Simulation summary

Ru(0001) with 1 ML of H in fcc sites, C atom (in C3H7O; bonded to 3 H and C; one of 2 alike) of reacted acetone (turned into C3H7O (with H from the slab, on Ru)), coverage 0.99 per nm²
functional: r2SCAN+rVV10
remark: other products may be lower
bond length C-H: 1.09 Å
bond length C-C: 1.51 Å
height above the adsorbate-free surface's top heavy atom: 3.5 Å

c-Si, Ru interstitial (Ruᵢ), charge 0, spin 1, about Td symmetry, nucleus: Si with 4 Si at 2.33 to 2.35 Å, 4.79 Å from the atom with the most spin, mean of 4 alike
functional: DD-PBE0 on HSE06 geometries
remark: the isotropic part lacks core polarization
isotropic ²⁹Si hyperfine coupling a: 4.23 MHz
axial ²⁹Si hyperfine coupling b (A∥ = a + 2b): 0.13 MHz

α-cristobalite SiO2(101) with 4.9 single silanols per nm², gain peak (mostly the torsion of OH bonded to Si) in the infrared difference spectrum (after less before, reacting groups only, field normal to the surface, 20 cm-1 line width) of the step O-H* + SiMe2(NMe2)2 → O-SiMe2(NMe2)* + HNMe2, 1.6 nm² cell
functional: r2SCAN+rVV10
remark: not checked against measurements; the product may have lower forms
infrared intensity gained (per cell, as that of one line of the same height): 13 km/mol

HfO₂ (amorphous, 6.7 surface OH per nm²), O atom (in Cl4MoO; bonded to Mo) of reacted MoOCl4 (split into Cl3MoO (on O) and Cl (on Hf)), coverage 0.84 per nm²
functional: r2SCAN on r2SCAN+rVV10 geometries
remark: one small patch, and a learned potential made the glass; other products may be lower; less sure, as electrons probably drifted into a level that the hole pulls down
Bader charge of O (with the core hole, counting its charge): -0.50 e
adsorbate's gain of Bader electrons with the core hole (which overstates the charge transfer): 0.26

surface of amorphous InGaZnO₄, initially clean, with HBr adsorbed at an areal density of 6.0 nm⁻², reaction HBr(g) → HBr(surface, split or whole), 1.16 nm² cell
functional: r2SCAN+rVV10
remark: not checked against measurements; a rebuilt layer, which a real surface needn't reach; one patch of a glass that a learned potential made
mean reaction energy (from zero up to this coverage): -2.09 eV
mean reaction energy (from 3.4 per nm² up to this coverage): -1.40 eV

the gas-phase ligand exchange ScBr3 + Si2H6 → ScHBr2 + SiH3SiH2Br
functional: collision-limit rate theory on PBE0-D3(BJ)//ωB97X-D3(BJ)
remark: not checked against measurements; no saddle was found, and the real rate may be far lower
log10 of an upper bound on the rate constant in cm³ molecule⁻¹ s⁻¹ (100 °C, high-pressure limit): -27.3
log10 of an upper bound on the rate constant in cm³ molecule⁻¹ s⁻¹ (200 °C, high-pressure limit): -23.1
log10 of an upper bound on the rate constant in cm³ molecule⁻¹ s⁻¹ (300 °C, high-pressure limit): -20.3
log10 of an upper bound on the rate constant in cm³ molecule⁻¹ s⁻¹ (400 °C, high-pressure limit): -18.4

gas-phase reaction Ta(NEt2)5 → Ta(NEt2)4 + NEt2
functional: PBE0-D3(BJ)
remark: not checked against measurements
bond dissociation enthalpy at 298 K: 242.2 kJ/mol
reaction entropy at 298 K and 1 bar: 260 J/(mol K)

Ti-doped Σ13 (431)[1̄11] symmetric tilt grain boundary in bcc Mo, most stable site, one solute atom per 1.01 nm²
functional: r2SCAN meta-GGA
shortest Ti-Mo distance from the solute: 2.72 Å
Bader charge of the Ti solute: 1.24 e
Hirshfeld magnetic moment of the Ti solute: 0.00 μB
Voronoi volume of the Ti solute: 18.1 Å³

amorphous SiCN:H with a hydrogen content of 39 at.% (simulation cell Si₃₆N₂₂C₂₈H₅₄), one N2 molecule, at one cell's lowest site, centred 2.75 Å from the nearest atom of the undisturbed glass, closest contact N to H 2.67 Å
functional: r2SCAN+rVV10
remark: not checked against measurements; the glass is a bond-switching model
solution energy (from the free gas, negative if bound): -0.25 eV
zero-point correction to the solution energy: 0.02 eV

AlSb (F-43m), interstitial Cl, with the pure elements as reservoirs
functional: rev-vdW-DF2 with HSE06 band edges
remark: a lower state may be missing; not checked against measurements
formation energy with Fermi level in mid gap: -0.09 eV
most stable charge with Fermi level in mid gap: -1 e

zinc-blende GeSi, Ru on the Si site (Ru_Si)
functional: r2SCAN meta-GGA
distance from the Ru atom to its nearest neighbour, Ge (charge 0): 2.38 Å
displacement of the Ru atom from the lattice site (charge 0): 0.07 Å
distance from the Ru atom to its nearest neighbour, Ge (charge -1): 2.36 Å
displacement of the Ru atom from the lattice site (charge -1): 0.10 Å

C-doped Ge (Fd-3m, 3.12 at.% substitutional C, 1.4×10²¹ cm⁻³), periodic array of neutral dopants, at the undoped r2SCAN lattice, no spin-orbit coupling, conduction band edge taken at L
functional: r2SCAN meta-GGA
remark: not checked against measurements; the doped cell is a semimetal
energy of the conduction valley at Γ relative to the band edge (undoped host): -0.061 eV
change on doping in the energy of the conduction valley at Γ relative to the band edge: -0.374 eV
energy of the conduction valley at 0.81 of the way from Γ to X relative to the band edge (undoped host): 0.346 eV
change on doping in the energy of the conduction valley at 0.81 of the way from Γ to X relative to the band edge: 0.115 eV